Within PET-MAD-S 1.6 (machine-learned potential), Ag2GeS2Te (Cmc21, #36) is found to have a lowest optical phonon frequency at Γ (imaginary shown as negative) of 22.69 cm⁻¹.
In3AlP3Sb (Pmm2, #25) (+1% (100) biaxial strain) was studied in HSE06 hybrid DFT, where its lowest optical phonon frequency at Γ (imaginary shown as negative) equals 64.46 cm⁻¹.
CaAu2 (Imma, #74) was studied in PET-OMat-S (machine-learned potential), where its lowest optical phonon frequency at Γ (imaginary shown as negative) equals 37.30 cm⁻¹.
MgZn3O4 (P-4m2) was studied in r2SCAN meta-GGA, where its lowest optical phonon frequency at Γ (imaginary shown as negative) equals 104.8 cm⁻¹.
Within vdW-DF3-opt1, ScNbO4 (F-43m) (on the lattice of AlNbO4) is found to have a lowest optical phonon frequency at Γ (imaginary shown as negative) of -257.4 cm⁻¹.
Within DFT (PBEsol), PdAlTe4 (C2/m, #12) (-2.4% (001) biaxial strain) is found to have a lowest optical phonon frequency at Γ (imaginary shown as negative) of 62.61 cm⁻¹.
SnPtS3Se (Cm) was studied in MACE-MPA-0+D3(BJ) (machine-learned potential), where its lowest optical phonon frequency at Γ (imaginary shown as negative) equals 88.66 cm⁻¹.
tetragonal KNbO3 (+1% uniaxial deformation along [001]) was studied in HSE06 hybrid DFT, where its lowest optical phonon frequency at Γ (imaginary shown as negative) equals -95.00 cm⁻¹.
Within HSE06 hybrid DFT, CsKNaSb (P-3m1, #164) is found to have a lowest optical phonon frequency at Γ (imaginary shown as negative) of 34.37 cm⁻¹.
Within PET-MAD-S 1.6 (machine-learned potential), Ag2CdGeSe4 (I-4, #82) is found to have a lowest optical phonon frequency at Γ (imaginary shown as negative) of 19.47 cm⁻¹, a directionally averaged lattice thermal conductivity κL at 300 K of 0.474 W m-1 K-1, a phonon thermal conductivity κph in the plane normal to c at 300 K of 0.458 W m-1 K-1, a κL along the c axis at 300 K of 0.504 W m-1 K-1 and an average κL at 300 K (isotopically pure) of 0.476 W m-1 K-1.
Within PET-MAD-S 1.6 (machine-learned potential), CaMg2PAs (P3m1, #156) is found to have a lowest optical phonon frequency at Γ (imaginary shown as negative) of 139.7 cm⁻¹.
Zr3Pt3Ge2C (I-4m2) was studied in r2SCAN meta-GGA, where its lowest optical phonon frequency at Γ (imaginary shown as negative) equals 57.93 cm⁻¹.